1. TiW₂Re (space group Immm, no. 71), (001) slab: DFT (r2SCAN) surface energy 3.2 J/m²
2. FeCuAl (space group P4/nmm, no. 129): DFT (r2SCAN) elongation of the equilibrium shape 1.02, flatness of the equilibrium shape 1, share of the equilibrium shape on its main form of face 33 %, mean surface energy of the equilibrium shape 1.81 J/m², formation energy of a 5 nm particle -0.026 eV per atom, sphericity of the equilibrium shape 0.94